Sr2AlNbO6 (I4/m), +2.4% uniaxial strain along [110] by BEEF-vdW (remark: doubtful) => volume 12.3 Å³ per atom
MgAuCsTe2 (Cmme), ε_biax = +3% in the (010) plane, all other strains zero by r²SCAN (remark: without LO-TO splitting) => highest zone-center phonon frequency 273 cm⁻¹